At the r²SCAN+rVV10 level, K₂AgP (Cmcm) shows a shear modulus μ of 14 GPa and a modulus of elasticity of 36 GPa. According to r²SCAN, CdIn₂SeS₃ (Imm2) has a shear modulus μ of 23 GPa and a modulus of elasticity of 62 GPa.